DFT results

4H-carborundum, complex formed by Si-site B and an interstitial H atom, 4H polytype, charge -1, spin 1/2, on the hexagonal site of Si, about C3v symmetry, nucleus: Si with 4 C at 1.88 to 1.91 Å, 3.09 Å from the atom with the most spin, mean of 6 alike
functional: HSE
integrated spin magnetization in the atom's Voronoi volume: 0.019 electrons
s-projected spin magnetization within the atom's PAW sphere: 0.001 electrons
integrated p spin density inside the atomic PAW sphere: 0.004 electrons
d-orbital spin population in the atom's PAW sphere: 0.002 electrons

alpha-quartz silicon(IV) oxide, Si-site Fe, charge 0, spin 2, about C2 symmetry, nucleus: Si with 4 O at 1.60 to 1.62 Å, 3.2 Å from the atom with the most spin, mean of 2 alike
functional: PBEsol on HSE06 geometries
integrated spin magnetization in the atom's Voronoi volume: 0.018 electrons